Calculated properties

- ordered Ba0.8Sr0.2O (I4/m), As substitutional on O (next to 4 Ba and 2 Sr), sublattice concentration 1/20: DFT-r2SCAN lattice constant a 8.748 Å, lattice constant c 5.539 Å, mean distance from the doped site to its 6 nearest neighbours 3.027 Å, change in volume per atom 3.555 %
- Mn3Fe2Si3 (P63/mcm), Cd substitutional on Mn, sublattice concentration 1/12: DFT-PBEsol lattice constant a 6.699 Å, lattice constant c 4.625 Å, mean distance from the doped site to its 15 nearest neighbours 2.801 Å, change in volume per atom 5.377 %
- ScIn2Al2N5 (Cm): DFT-r2SCAN lattice constant a 10.28 Å, lattice constant b 3.128 Å, lattice constant c 7.681 Å
- CoTeBr (Cm), Cl substitutional on Te, sublattice concentration 1/12: r2SCAN+rVV10 lattice constant a 6.262 Å, lattice constant b 3.605 Å, lattice constant c 6.606 Å, mean distance from the doped site to its 3 nearest neighbours 2.433 Å, change in volume per atom 1.031 %
- Ti2MnTe6, As substituting for Te (next to 2 Mn and 1 Ti) in a sheet, 1 in 18: DFT-r2SCAN lattice constant a 3.787 Å, lattice constant b 19.51 Å, height between the outermost atoms 3.476 Å, mean distance from the doped site to its 3 nearest neighbours 2.509 Å, change in area per atom -1.914 %
- Nb2WMo6 (C2/m): DFT-r2SCAN lattice constant a 13.12 Å, lattice constant b 4.491 Å, lattice constant c 5.285 Å, density 10.82 g/cm³, mean distance to the nearest neighbour 2.739 Å, β of the conventional cell 111.4 °
- arsenic triselenide (C2/m), B substitutional on As (6-fold site), sublattice concentration 1/12: r2SCAN+rVV10 lattice constant a 13.63 Å, lattice constant b 3.717 Å, lattice constant c 9.571 Å, mean distance from the doped site to its 6 nearest neighbours 2.523 Å, change in volume per atom 0.115 %
- SrPdSi (P213), Pt substituting for Pd, 1 in 16: DFT-r2SCAN lattice constant a 6.526 Å, mean distance from the doped site to its 3 nearest neighbours 2.341 Å, change in volume per atom -0.068 %
- Mg5Ag5Zn2 (C2/m): DFT-r2SCAN lattice constant a 7.924 Å, lattice constant b 4.586 Å, lattice constant c 12.24 Å
- Pd5CdP (P4/mmm): DFT-r2SCAN lattice constant a 3.935 Å, lattice constant c 6.996 Å
- YWN3 (R3c), O substitutional on N, sublattice concentration 1/24: DFT-r2SCAN lattice constant a 5.581 Å, lattice constant c 13.75 Å, mean distance from the doped site to its nearest neighbour 2.104 Å, change in volume per atom -0.040 %
- Zr3GaN (Cmcm): DFT-r2SCAN lattice constant a 3.395 Å, lattice constant b 11.41 Å, lattice constant c 8.854 Å
- RuIr3Si2 (Pmc21): DFT-r2SCAN lattice constant a 3.981 Å, lattice constant b 7.560 Å, lattice constant c 5.312 Å
- Mg2Cd2STe3 (Pm): DFT-PBEsol lattice constant a 7.659 Å, lattice constant b 4.434 Å, lattice constant c 7.709 Å
- tin niobate (C2/c), Zr substitutional on Nb, 25% Zr doping: DFT-r2SCAN lattice constant a 17.10 Å, lattice constant b 4.957 Å, lattice constant c 5.634 Å, mean distance from the doped site to its 6 nearest neighbours 2.111 Å, change in volume per atom 1.728 %
- rock-salt tantalum carbide, Fe substitutional on Ta, sublattice concentration 1/16: DFT-r2SCAN lattice constant a 4.455 Å, mean distance from the doped site to its 6 nearest neighbours 2.229 Å, change in volume per atom -0.473 %